Computed values

Crystal & Symmetry & Case & Method & Result \\
\hline
HfNb$_{2}$Sn & P2$_{1}$/m & - & GGA-PBEsol & average volume per atom 20 Å³ per atom \\
Rb4SSe & R-3m & (11-20) surface, 11.0 Å film & LAK & valence band maximum below the vacuum level 3.5 eV \\